At the r²SCAN+rVV10 level, a free-standing (110) film of 10 cation layers cut from zinc blende (F-43m) GaN (indexed on a 4.5 × 4.5 × 4.5 Å cell, 2×2 cell, with 6 H2O taken up on each face per 57 Å² cell) (remark: not checked against measurements) shows a (d_1,2 − d_bulk)/d_bulk for cation planes numbered from the surface (mean over both sides of the slab) of 5.3 %, a (d_2,3 − d_bulk)/d_bulk for cation planes numbered from the surface (mean over both sides of the slab) of -2.6 %, a (d_3,4 − d_bulk)/d_bulk for cation planes numbered from the surface (mean over both sides of the slab) of 1.1 %, a (d_4,5 − d_bulk)/d_bulk for cation planes numbered from the surface (mean over both sides of the slab) of -0.8 % and a (d_5,6 − d_bulk)/d_bulk for cation planes numbered from the surface (mean over both sides of the slab) of 0.5 %.

According to rev-vdW-DF2, Al(N(CH3)2)(Me-amd) adsorbed on Al-terminated NiAl(100) (Me-amd: N,N'-dimethylacetamidinate) (remark: this method missed its lab check) has a formation energy ΔEf with respect to solid aluminum and gaseous CH4, NH3 and H2 of 2.09 eV.

According to optB88-vdW on rev-vdW-DF2 geometries, an ordered monolayer of the carboxylic acid C12H25NO2 (R-COOH → RCOO* + ½ H2, R = 11-aminoundecyl) on pristine Co(0001) (remark: this kind of calculation missed its lab check) has a most stable coverage by energy per molecule (among 3.81, 4.76 and 5.44) of 4.76 molecules/nm².

According to DFT-HSE06, N on Si's site near the interface of pseudomorphic Si0.75Ge0.25 on Si(001) (Δz = 0.3 Å into Si from interface 1, site with coordination 4 (all Si)) (remark: one site in one model; this method missed its lab check) has an effective correlation energy U_eff at charge state 0 of 0.48 eV.

According to rev-vdW-DF2, the band of the bend of CH bonded to two C and two Mo (mixed with the C-C stretch of CH bonded to two C and Mo; the highest in wavenumber of 7 such; one mode per cell) at the reacting site after the step RuCp2 → Ru(C5H5)* + C5H5* on bare Mo(110) surface (in-plane cell area of 1.1 nm²) (remark: not checked against measurements; the product may have lower forms) has an integrated IR absorption intensity per cell, polarised along the surface normal of 0.0 km/mol.

At the DFT-HSE06 level, the (Ti_Zr + Mg_Zr) complex in monoclinic zirconium oxide (charge -1, spin 1/2, about C1 symmetry, nucleus: O with 3 Zr at 2.06 to 2.22 Å, 2.62 Å from the atom with the most spin) (remark: this charge is never the stable one; the sign means little, as η is near 1) shows an eQV_zz/h at the ¹⁷O nucleus of -1.44 MHz and an EFG asymmetry parameter η of 0.90.

At the HSE06 on r²SCAN+rVV10 geometries level, P21/c Hf0.5Zr0.5O2 with 6.25% of the cations replaced by La and 6.25% by Ta (epitaxially strained to the (001) plane of the polar phase at -2% biaxial strain, in its own lowest-energy orientation, single Hf14Zr14La2Ta2O64 SQS) (remark: not checked against measurements) shows a calculated energy gap (counting any defect levels) of 5.2 eV.

According to rev-vdW-DF2, a single Cl adatom on bare θ-TaN(0001), ending in Ta has a nearest Ta neighbor distance in the transition-state geometry of the most favorable hop of 2.48 Å, a saddle-point height over the outermost atom of the clean surface, lowest-energy hopping path of 1.99 Å, a Bader charge at the saddle point for the most favorable hop of -0.65 e and an absolute Hirshfeld spin moment of the adatom at the saddle point of the easiest hop of 0.00 μB.

According to optB88-vdW//rev-vdW-DF2, CH3I/ZrSi2(021) (c < a < b setting, Si-terminated) (remark: the same calculation in rev-vdW-DF2 missed its lab check on binding energies) has a ΔG_ads (harmonic approximation, 200 °C, 10 Pa) of 0.38 eV, a ΔG_ads (harmonic approximation, 300 °C, 10 Pa) of 0.60 eV and a ΔG_ads (harmonic approximation, 400 °C, 10 Pa) of 0.82 eV.

At the DFT-r2SCAN level, an In atom (bonded to 4 O; to 5 O without the defect; 2.02 Å from the defect) at an O vacancy (charge 0; the missing O was bonded to 2 In and 2 Zn; nearest metals Zn at 1.6 Å, Zn at 1.7 Å, In at 2.0 Å, In at 2.3 Å and Ga at 3.3 Å) in amorphous In-Ga-Zn oxide (In:Ga:Zn = 5:1:3) (remark: such values missed their lab check, which had only other elements; a learned potential made the glass; the structure isn't a minimum in HSE06) shows a C_Q (e²qQ/h) of ¹¹⁵In of 194 MHz and an EFG asymmetry parameter η of 0.72.

According to harmonic transition-state theory on optB88-vdW//rev-vdW-DF2, the reaction Ru(Me-amd)2(CO)2* → Ru(CH3NC(CH3)NCH2)(Me-amd)(CO)2* + H* on Ru(0001) precovered with 7.5 O per nm² (1.59 nm² cell, Me-amd: N,N'-dimethylacetamidinate) (remark: the same calculation in rev-vdW-DF2 missed its lab check on clean surfaces' barriers; may be too fast, as any rise to the separated fragments isn't counted) has a log10 of the forward rate constant in s⁻¹ at 200 °C of 8.2, a log10 of the forward rate constant in s⁻¹ at 300 °C of 9.0, a log10 of the forward rate constant in s⁻¹ at 400 °C of 9.6 and a log10 of the reactive sticking coefficient at 300 °C, neglecting site blocking by the layer of 0.0.

At the DFT-r2SCAN level, an O atom (bonded to 1 In, 1 Ga and 1 Zn; 2.54 Å from the defect) at an O vacancy holding one H (charge +1; as H on metal; the missing O was bonded to 2 In and 2 Ga; nearest metals Ga at 1.9 Å, Ga at 2.2 Å, In at 2.4 Å, In at 2.4 Å and Zn at 3.5 Å) in amorphous indium gallium zinc oxide with an atomic ratio of In:Ga:Zn = 2:3:1 (remark: such values missed their lab check; a learned potential made the glass) shows a ¹⁷O quadrupolar coupling constant C_Q of 2.76 MHz and an EFG asymmetry parameter η of 0.73.